crystal	symmetry	functional	remark	result
Cs2CrSnCl6	C2/c	r²SCAN+U+rVV10	-	V/N 31.3 Å^3/atom
orthorhombic B2CsO6Ta	Pmn2_1, No. 31	r2SCAN	-	density 4.90 g/cm³; cohesive energy per atom 6.60 eV per atom
Mg2ZnAs2	P3m1	HSE06	-	formation energy per atom -0.58 eV per atom
quadruple perovskite Cu3O12Sn4Sr	-	r2SCAN	-	net magnetization 0.15 μ_B/atom
Na2Nb3B12	R-3m	PBE	-	V/N 9.9 Å^3/atom
MnCoB	P-62m	PBE	-	V/N 9.3 Å^3/atom
Co3NiB2	Fmm2	r2SCAN	-	incompressibility 265 GPa
orthorhombic rubidium vanadium rhodium arsenide Rb2VRh3As4	Cmme, No. 67	PBEsol	the magnetic order is undecided	maximum local magnetic moment 1.11 μB; net magnetization 0.00 T; absolute DOS spin polarization at E_F 0.0 %; energy gain of the FM state over the most stable alternative spin configuration -2 meV per magnetic atom
tetragonal FeNi2Ir intermetallic	P4/mmm, No. 123	PBE with spin-orbit coupling in second variation	-	MAE per unit volume K (PBE) 4.64 MJ/m³; GGA-PBE anisotropy energy E_MAE per magnetic atom 0.353 meV; PBE orbital magnetic moment of the most magnetic atom 0.115 μB
CsSbO2	C2/c	G0W0@r²SCAN (with r²SCAN's spin-orbit coupling added)	-	calculated min. direct gap (G0W0, incl. SOC) 4.36 eV; calculated G₀W₀+SOC gap difference E_g(direct) − E_g(fundamental) 0.02 eV
monoclinic copper manganese fluoride CuMn2F6	C2/m, No. 12	r2SCAN	-	maximum local magnetic moment 4.11 μB; net magnetization 0.96 T; energy gain of the FM state over the most stable alternative spin configuration 10 meV per magnetic atom
hexagonal rubidium chromium oxide RbCrO2	P6_3/mmc, No. 194	r²SCAN+rVV10	-	net magnetization 0.00 μ_B/atom
monoclinic Ba4F5N	P2/m, No. 10	HSE06	-	net magnetization 0.00 μ_B/atom
tetragonal strontium lanthanum gold oxide SrLaAuO4	I4mm, No. 107	HSE06	-	density 7.44 g/cm³; E_hull (compound itself excluded from the hull) 261 meV/atom
monoclinic calcium yttrium tantalum oxide Ca2YTaO6	P2_1/c, No. 14	r2SCAN	-	calculated direct band gap 4.67 eV
K2CuInCl6	Fm-3m	r²SCAN+rVV10	-	V/N 24.7 Å^3/atom